gaseous SbMe2(OEt) | PBE0-D3(BJ) | r(Sb-C) between the central atom and the ligand: 2.148 Å | r(Sb-O) between the central atom and the ligand: 1.980 Å | intrinsic atomic orbital partial charge on the central antimony: 0.98 e | QTAIM atomic charge q(Sb) at the central atom: 1.35 e
copper in Fm-3m, O interstitial defect, in equilibrium with O2 at 1 bar, compound phases excluded | RPBE on rescaled r2SCAN geometries (remark: the same calculation in r2SCAN missed its lab check on heats of solution) | log₁₀ solubility of O (O/host atomic ratio) at 100 °C: -11.0 | log₁₀ solubility of O (O/host atomic ratio) at 400 °C: -8.2 | log₁₀ solubility of O (O/host atomic ratio) at 800 °C: -6.8
gas-phase ligand exchange Pt(CH3)3Cp + AlH3 → PtH(CH3)2Cp + AlH2(CH3) | ωB97X-D3(BJ) | S(products) − S(reactants) at 298 K and 1 bar: 21.7 J/(mol K) | reaction zero-point energy change ΔE_ZPE: 3.0 kJ mol⁻¹
reaction Ni(acac)2* → Ni(acac)* + acac* on Al/Ni-terminated NiAl(110) precovered with 12.2 Al per nm², 1.64 nm² cell, acac: acetylacetonate | RPBE//rev-vdW-DF2 (remark: the barrier may be far too high, as the path may not begin at the reactant's lowest pose; the saddle has no imaginary mode on a rigid slab; the saddle is mainly another motion than the bond's breaking; it binds differently on the clean surface; the clean surface's value is doubtful; the top lies below the separated reactants or products) | TS energy shift, covered minus clean surface, gas-referenced: -0.72 eV